DFT results

We ran DFT-PBEsol on Hf4CN2 (I-4m2, no. 119) and found that its mean atomic volume is 13.3 A^3/atom. We ran DFT-PBEsol on a N_O center (site 2 of 4) in SrPbTi2O6 (Pmm2, no. 25) (dopant: N, 8.33%) and found that its calculated max. energy gap near E_F is 1.205 eV and its calculated energy gap between occupied and unoccupied states is 0.291 eV. Measurements on Pb0.5Sr0.5TiO3 (alloy) find an optical gap of 3.55 eV (film). We ran DFT-PBE on a sheet of W2MoTe2SSe3 and found that its alloy formation energy referenced to the corresponding W2MoS3Se3 and W2MoTe3Se3 sheets is 0.589 meV per atom. We ran DFT-r2SCAN on ordered Ba0.5Ca0.5SnO3 (Fm-3m, no. 225) and found that its ΔE_f is -2.42 eV/atom. When Se3S5 (I4/mmm, no. 139) is calculated with DFT-PBE, the ΔE_f is 0.45 eV/atom. When a 2D sheet of Sb2Se3 (Pnma, no. 62) (1L) is calculated with PBE+D3, the calculated minimum direct band gap is 0.837 eV. Measurements on bulk Sb2Se3 (Pnma) find a smallest direct gap of 1.22 eV. When the (010) surface of HfTiSi4 (Amm2) (7.2 Å film) is calculated with BLYP, the mean density of states in a window of roughly ±0.2 eV centred on E_F is 0.660 states/eV per atom. When a (110)-oriented surface of PtSn4 (Ccce, no. 68) (d_slab = 8.3 Å) is calculated with DFT-PBE, the surface formation energy is 0.52 J m⁻². We ran vdW-DF-C09 on a (110) surface slab of BP (with a thickness of about 11 Å) and found that its ionization potential is 5.51 eV. We ran DFT-PBE on the (001) surface of rock-salt SrO (Fm-3m) (10.4 Å film) and found that its conduction band minimum below the vacuum level is 1.19 eV. In the lab, SrO (Fm-3m) shows an electron affinity of 1 eV. When a (001) surface slab of NaAsF6 (~8 Å thick, indexed on the ordered crystal's axes, outermost F replaced by Br) is calculated with DFT-HSE06, the calculated E_gap is 4.50 eV. We ran DFT-PBE on a (10-10)-oriented surface of PtZnSn2 (P-3m1, no. 164) (d_slab = 15.2 Å) and found that its electron work function is 4.25 eV. We ran DFT-r2SCAN on a Va_Mo^0 center (next to 1 Ge and 9 Si) in Mo3GeSi5 (Fmm2, no. 42) (27 atoms per supercell) (remark: doubtful: the average over energy may be far from the value at the Fermi level itself, and can even change the other way) and found that its mean density of states in a window of roughly ±0.4 eV centred on E_F is 0.138 states/eV per atom. When P substituting for C in MgCNi3 (Pm-3m) (1 in 8) is calculated with DFT-PBEsol, the substitutional energy is -0.72 eV. We ran DFT-PBE on a (10-10)-oriented surface of FeSi (P63/mmc, no. 194) (d_slab = 4.8 Å) and found that its surface formation energy is 1.58 J m⁻². When HgPb2Sn (Cm) is calculated with PET-OMAD-S (machine-learned potential) (remark: doubtful), the Debye temperature derived from elastic moduli is 85.60 K.